According to LDA, the MgPbO3 (11-20) surface in R3c (8.1 Å thick) (remark: doubtful: it includes the strain energy of another functional's geometry) has a γ_surf of 1.53 J m⁻².